Computed values

crystal  space group  method  largest sphere-integrated spin magnetic moment [μ_B]
Cu$_{3}$Ti$_{2}$Ta$_{2}$O$_{12}$  No. 12  r²SCAN+U  0.70